formula & symmetry & method & theoretical smallest direct gap [eV] & theoretical Eg (with SOC) [eV] \\
\hline
C18H17NO3S & P-1 & HSE06 & 3.02 & 2.97 \\